Calculations on an In atom (bonded to 5 O and 1 H; to 6 O without the defect; 1.95 Å from the defect) at interstitial H (charge -1; as H on metal; nearest metals Zn at 1.8 Å, In at 1.9 Å, Ga at 2.6 Å, Zn at 2.7 Å and Ga at 3.4 Å) in a-InGaZnO4 at a low density of 5.53 g/cm³ with LAK on r2SCAN geometries (remark: such values missed their lab check, which had only other elements; a learned potential made the glass; usually not the lowest form at this charge) yield a QCC C_Q for In-115 of 200 MHz.